First-principles data

Formula, Symmetry, System, Theory, V(host + one Al atom) − V(host) [Å^3], Change in total magnetic moment of the cell on adding one Al atom [μB]
ordered Hf0.5Zr0.5O2, "P2_1/c, monoclinic", Al interstitial (Al_i), r²SCAN, 6.9, 0.00
ScIrO4, P21/c, interstitial Al, r²SCAN, 7.8, 0.99